According to r2SCAN+rVV10, a bilayer of GaSe-type GaInTe2 (Te-Ga-In-Te from the bottom) on GaSe-type GaInTe2 (Te-In-Ga-Te from the bottom) in AbbA AbbA stacking (sites lettered from the bottom, anions in capitals) (remark: not checked against measurements) has a total energy relative to the AbbA BccB-stacked bilayer of 92.53 meV per unit cell and a spacing of the atomic planes bounding the van der Waals gap of 4.341 Å.
According to rev-vdW-DF2, a parallel bilayer of GaSe in AbbA AbbA stacking (at +4% biaxial strain, sites lettered from the bottom, anions in capitals) (remark: not checked against measurements; sensitive to the choice of valence shells) has a total energy relative to the AbbA BccB-stacked bilayer of 82.82 meV per unit cell and a spacing of the atomic planes bounding the van der Waals gap of 3.874 Å.